w-Al0.83Sc0.17N:Y with Y at 4.17% of cation sites, fully relaxed Al38Sc8Y2N48 supercell, one special quasi-random structure | r2SCAN+rVV10 | unit-cell volume per cation site: 22.43 Å^3 | c/a: 1.569 | average internal cell parameter u, in units of c: 0.3876
zinc blende Al0.67Sc0.33N doped with 8.33% B on the cation sites, fully relaxed Al28Sc16B4N48 supercell, one special quasi-random structure | r2SCAN+rVV10 | unit-cell volume per cation site: 22.64 Å^3
wurtzite GaN co-doped with Ca (33.3% of cation sites) and Ta (16.7% of cation sites), no applied stress, one quasirandom Ga24Ca16Ta8N48 supercell, single-domain homogeneous reversal by way of the h-BN-type structure | r2SCAN+rVV10 | average volume per cation in the transition-state structure: 26.37 Å^3 | c/a ratio in the transition-state geometry: 1.233 | theoretical band-gap energy (at the transition state): 1.66 eV
HfO2 in the polar orthorhombic phase (space group Pca2_1, No. 29) with uncompensated V_O on 1.56% of O sites, (001) film at -2% biaxial strain, Hf32O63 cell, uniform polarization reversal with oxygen crossing the cation planes, through Pbcm | r2SCAN+rVV10 | average volume per cation in the transition-state structure: 31.79 Å^3 | theoretical band-gap energy (at the transition state): 2.50 eV
layered hexagonal (held flat) AlN with In on 25% of the cation sites, with the dopants filling whole columns along c, stress-free, Al36In12N48 cell | r2SCAN+rVV10 | unit-cell volume per cation site: 22.00 Å^3 | c/a: 1.307
w-Al0.67Sc0.33N:Y with Y at 16.7% of cation sites, fully relaxed Al24Sc16Y8N48 supercell, one special quasi-random structure | r2SCAN+rVV10 | unit-cell volume per cation site: 25.12 Å^3 | c/a: 1.471 | average internal cell parameter u, in units of c: 0.4088
polar orthorhombic (Pca21) HfO2 with Mg on 3.12% of the cation sites and compensating vacancies on 1.56% of the O sites, clamped to the polar phase's (001) plane at +1% biaxial strain, in its own lowest orientation, one quasi-random Hf31MgO63 cell | r2SCAN+rVV10 | unit-cell volume per cation site: 33.36 Å^3 | (σxx + σyy)/2 with z along the plane normal, tensile positive: 2.4 GPa
Ba/W co-doped tetragonal ZrO2 (P42/nmc) with 6.25% Ba and 6.25% W on the cation sites, fully relaxed Zr28Ba2W2O64 supercell, one special quasi-random structure | r2SCAN+rVV10 (remark: the tetragonal cell is distorted, and is tetragonal only on average) | unit-cell volume per cation site: 34.83 Å^3
polar orthorhombic (space group No. 29) HfO2 co-substituted with Y (6.25% of cation sites) and Sc (6.25% of cation sites) plus compensating O-site vacancies (3.12% of O sites), stress-free, one SQS (Hf28Y2Sc2O62), homogeneous switching, polar layers become spacers and spacers become polar | r2SCAN+rVV10 | average volume per cation in the transition-state structure: 33.35 Å^3 | theoretical band-gap energy (at the transition state): 4.62 eV
polar orthorhombic (Pca21) Hf0.5Zr0.5O2 with Ni on 6.25% of the cation sites and compensating vacancies on 3.12% of the O sites, stress-free, one quasi-random Hf15Zr15Ni2O62 cell, uniform polarization reversal with the polar and spacer layers swapping roles | r2SCAN+rVV10 | average volume per cation in the transition-state structure: 33.45 Å^3 | theoretical band-gap energy (at the transition state): 2.26 eV
rs-AlN doped with 8.33 cation% Ca and 8.33 anion% O, fully relaxed Al44Ca4N44O4 supercell, one special quasi-random structure | r2SCAN+rVV10 | unit-cell volume per cation site: 17.36 Å^3
scandium-doped ZrO2 in the polar Pca2_1 phase, Sc on 6.25% of cation sites with compensating V_O on 1.56% of O sites, (001) film under -1% biaxial strain, one quasirandom Zr30Sc2O63 supercell, lowest of the unconstrained polarization-reversal paths found, 32 f.u. reversed | r2SCAN+rVV10 | average volume per cation in the transition-state structure: 33.50 Å^3 | theoretical band-gap energy (at the transition state): 3.95 eV